DFT results

* AgIn (space group C2/m), -1.2% biaxial strain in the (001) plane: r2SCAN (remark: without LO-TO splitting) top optical phonon 157 cm-1